Computed values

[DFT-HSE06] monoclinic C2H2Cl4 (P21/c, #14): theoretical minimum direct energy gap = 6.801 eV, hole eff. mass (directional harmonic avg.) = 2.740 m₀